First-principles data

Formula	Symmetry	Case	Theory	Remark	Result
monoclinic HfO2	-	pair made of substitutional Y on the Hf site and an interstitial Li atom, charge +1, spin 1/2, about C1 symmetry, nucleus: Y with 7 O at 2.16 to 2.35 Å, part of the defect, 2.28 Å from the atom with the most spin	HSE06	a lower, rearranged state exists	local spin population from Voronoi analysis -0.004 electrons; s contribution to the site's PAW-sphere spin magnetisation -0.001 electrons; p-projected spin magnetization within the atom's PAW sphere -0.003 electrons; d-orbital spin population in the atom's PAW sphere -0.007 electrons; atomic f spin population ρ_f (PAW sphere) 0.001 electrons
antiferrodistortive TiSrO3	-	substitutional Ni on the Ti site, charge -2, spin 1, about C4h symmetry, nucleus: Ti with 6 O at 1.82 to 2.05 Å, 3.85 Å from the atom with the most spin, mean of 6 alike	r2SCAN on HSE06 geometries	some of the distortion may be the host's own	local spin population from Voronoi analysis 0.011 electrons
4H-SiC	P6_3mc, #186	substitutional Ta on the Si site, 4H polytype, charge 0, spin 1/2, on the quasi-cubic site of Si, about C1 symmetry, nucleus: Si with 4 C at 1.87 to 1.90 Å, 3.21 Å from the atom with the most spin	PBEsol on HSE06 geometries	not fully relaxed	local spin population from Voronoi analysis 0.021 electrons
beta-Si3N4	P6_3/m, #176	substitutional Nb on the Si site, charge -1, spin 1, about Cs symmetry, nucleus: Nb with 5 N at 1.96 to 2.60 Å, part of the defect and with the most spin	PBEsol on HSE06 geometries	-	local spin population from Voronoi analysis 1.236 electrons
diamond cubic Si	-	substitutional W, charge -1, spin 1/2, about D2d symmetry, nucleus: Si with 4 Si at 2.35 to 2.36 Å, 3.88 Å from the atom with the most spin, mean of 8 alike	HSE06	-	local spin population from Voronoi analysis 0.004 electrons; p-projected spin magnetization within the atom's PAW sphere 0.002 electrons
quartz (SiO2)	P3_221, #154	substitutional Ir on the Si site, charge -2, spin 1/2, about C1 symmetry, nucleus: Si with 4 O at 1.58 to 1.64 Å, 3.04 Å from the atom with the most spin	r2SCAN on HSE06 geometries	-	local spin population from Voronoi analysis 0.002 electrons
monoclinic ZrO2	P21/c	Rh on Zr's site, charge +2, spin 3/2, about C1 symmetry, nucleus: Zr with 7 O at 2.03 to 2.29 Å, 3.8 Å from the atom with the most spin	DD-PBE0 on HSE06 geometries	a lower, rearranged state exists	local spin population from Voronoi analysis -0.013 electrons
wurtzite AlN	P63mc	B on Al's site next to C on N's site, charge +2, spin 1/2, about Cs symmetry, nucleus: C with 1 N at 1.53 Å, 1 B at 1.54 Å and 2 Al at 2.33 Å, part of the defect and with the most spin	r2SCAN on HSE06 geometries	-	local spin population from Voronoi analysis 0.631 electrons
cubic C	Fd-3m, #227	substitutional Hf, charge -1, spin 1/2, about D2d symmetry, nucleus: C with 4 C at 1.54 to 1.57 Å, 2.96 Å from the atom with the most spin, mean of 8 alike	r2SCAN on HSE06 geometries	-	local spin population from Voronoi analysis 0.009 electrons
hexagonal GaN	-	pair made of substitutional Mn on the Ga site and the N vacancy, charge -1, spin 2, about C1 symmetry, nucleus: Mn with 3 N at 2.10 to 2.14 Å, part of the defect and with the most spin	PBEsol on HSE06 geometries	may be spin-contaminated	local spin population from Voronoi analysis 3.870 electrons
zinc-blende GaP	F-43m, #216	substitutional Cr on the Ga site, charge 0, spin 3/2, about C3v symmetry, nucleus: P with 4 Ga at 2.35 to 2.36 Å, 5.9 Å from the atom with the most spin, mean of 3 alike	PBEsol on HSE06 geometries	-	local spin population from Voronoi analysis 0.006 electrons
corundum (Al2O3)	-	pair made of substitutional Ga on the Al site and the O vacancy, charge -1, spin 1/2, about C1 symmetry, nucleus: Al with 5 O at 1.79 to 2.09 Å, 2.51 Å from the atom with the most spin	HSE06	-	local spin population from Voronoi analysis 0.137 electrons; s contribution to the site's PAW-sphere spin magnetisation 0.031 electrons; p-projected spin magnetization within the atom's PAW sphere 0.034 electrons; d-orbital spin population in the atom's PAW sphere 0.012 electrons